Computed values

crystal & space group & method & result \\
\hline
Hf5TiZn4 & P4/mmm & r2SCAN & density of states at the Fermi level with spin-orbit coupling 0.57 per eV per atom; atomisation energy per atom including spin-orbit effects 4.25 eV per atom \\
Mg4Pt5Al & P4/mmm & r2SCAN & density of states at the Fermi level with spin-orbit coupling 0.26 per eV per atom; atomisation energy per atom including spin-orbit effects 4.54 eV per atom \\
Ni6AlSb & P4/mmm & r2SCAN & density of states at the Fermi level with spin-orbit coupling 0.62 per eV per atom \\
PdAuZn2 & Fm-3m & r2SCAN & density of states at the Fermi level with spin-orbit coupling 0.30 per eV per atom \\
CsCuCrTe2Se & P21/m & r2SCAN+rVV10 & density of states at the Fermi level with spin-orbit coupling 0.27 per eV per atom \\
CsNiUTe3 & Cmcm & r2SCAN+rVV10 & density of states at the Fermi level with spin-orbit coupling 0.32 per eV per atom \\
RbGa2Bi2 & I4/mmm & r2SCAN+rVV10 & density of states at the Fermi level with spin-orbit coupling 0.17 per eV per atom \\
PaOI & C2/m & r2SCAN+rVV10 & density of states at the Fermi level with spin-orbit coupling 0.29 per eV per atom \\
TiTa2Se4 & C2/m & r2SCAN & density of states at the Fermi level with spin-orbit coupling 0.47 per eV per atom \\
LaIrAl6 & P4/mmm & r2SCAN & density of states at the Fermi level with spin-orbit coupling 0.31 per eV per atom; atomisation energy per atom including spin-orbit effects 4.57 eV per atom \\
LaTaSe3 & C2/m & r2SCAN & density of states at the Fermi level with spin-orbit coupling 0.33 per eV per atom \\
Nb2VW2Mo4 & C2/m & r2SCAN & density of states at the Fermi level with spin-orbit coupling 0.49 per eV per atom \\
Cu3Au12In & P4/mmm & r2SCAN & density of states at the Fermi level with spin-orbit coupling 0.32 per eV per atom \\
Nb2WMn & P4/mmm & r2SCAN & density of states at the Fermi level with spin-orbit coupling 0.53 per eV per atom; atomisation energy per atom including spin-orbit effects 5.85 eV per atom \\
ScMg2Au2 & Pmmn & r2SCAN & density of states at the Fermi level with spin-orbit coupling 0.68 per eV per atom \\
HfMn5 & F-43m & r2SCAN & density of states at the Fermi level with spin-orbit coupling 0.67 per eV per atom; atomisation energy per atom including spin-orbit effects 3.71 eV per atom \\
Ta2Pd8Ga & Immm & r2SCAN & density of states at the Fermi level with spin-orbit coupling 0.32 per eV per atom \\
Zn2InSn2 & P4/mbm & r2SCAN & density of states at the Fermi level with spin-orbit coupling 0.36 per eV per atom \\
Cr2FeIr & Immm & r2SCAN & density of states at the Fermi level with spin-orbit coupling 0.75 per eV per atom; atomisation energy per atom including spin-orbit effects 4.53 eV per atom \\
Ta3C2 & P-3m1 & r2SCAN & density of states at the Fermi level with spin-orbit coupling 0.24 per eV per atom; atomisation energy per atom including spin-orbit effects 8.24 eV per atom \\
W2Ru5SiB2 & P4/mbm & r2SCAN & density of states at the Fermi level with spin-orbit coupling 0.36 per eV per atom; atomisation energy per atom including spin-orbit effects 6.67 eV per atom \\
Y3SbSe2 & P-3m1 & r2SCAN+rVV10 & density of states at the Fermi level with spin-orbit coupling 0.39 per eV per atom \\
Ta2Co2Pd & P4/mbm & r2SCAN & density of states at the Fermi level with spin-orbit coupling 0.41 per eV per atom \\
Sc6RuPt5 & Cmmm & r2SCAN & density of states at the Fermi level with spin-orbit coupling 0.56 per eV per atom; atomisation energy per atom including spin-orbit effects 5.84 eV per atom \\